Simulation summary

We ran DFT-HSE06 on cubic K₃Sb and found that its theoretical E_g^dir is 1.47 eV, its theoretical band gap including spin-orbit coupling is 1.31 eV and its theoretical spin-orbit-corrected direct band-gap energy is 1.31 eV. Experimentally, it has a band gap of 1.4 eV (cubic, p-type) and a band gap of 1.4 eV (cubic, p-type photocathode).
We ran DFT-r2SCAN on BaAuSn2Ge (I4mm) and found that its B_0 is 60 GPa.
When LaTaNbRu2 (I-4m2) is calculated with DFT-r2SCAN, the formation energy is -0.3 eV/atom.
We ran DFT-r2SCAN on Zr₂Ir₃Si (R3̄m) and found that its ⟨ε_2^inter⟩ (800–2500 nm) is 41.
When Ba₄AlAs₄ (P4₂/nmc) is calculated with DFT-HSE06, the theoretical band gap is 0.0 eV.
When YMnInS₃ (Pnma) is calculated with r²SCAN+rVV10, the energy above hull (E_hull) is 96 meV/atom, the cohesion energy is 4.68 eV/atom and the mass density is 3.99 g/cm3.
We ran r²SCAN shifted to the HSE06 gap + SOC on rocksalt MgTe and found that its optical absorption coefficient for vertical transitions at a wavelength of 589 nm is 0.00 per μm and its ideal solar cell efficiency for a 0.5 μm thick absorber with direct absorption only is 1.0 %.
When La₄AuAsS₂ (P2/m) is calculated with r²SCAN+rVV10, the principal EFG component V_zz at the As site is 1.26 ×10²¹ V/m², the EFG asymmetry (As) is 0.58, the magnitude of the As quadrupole coupling constant is 9.47 MHz and the maximum arsenic nuclear quadrupole resonance (NQR) frequency is 4.99 MHz.
We ran DFT-r2SCAN on BaSrZnO₃ (Cmcm) and found that its energy above hull (E_hull) is 88 meV/atom, its cohesion energy is 4.72 eV/atom and its mass density is 5.26 g/cm3.
When MnAu₅ (P6̄2m) is calculated with DFT-r2SCAN, the stiffness matrix element C11 is 183 GPa, the stiffness matrix element C12 is 134 GPa, the stiffness matrix element C13 is 112 GPa, the stiffness matrix element C33 is 192 GPa and the stiffness matrix element C44 is 24.2 GPa.
When KMgAlH₆ (P312) is calculated with DFT-r2SCAN, the basal-plane hole effective mass is 3.2 mₑ and the effective mass of holes in the c direction is 3.1 mₑ.
When MgZr₄Co₂In₄ (P2/m) is calculated with DFT-r2SCAN, the stiffness matrix element C46 is 4.9 GPa.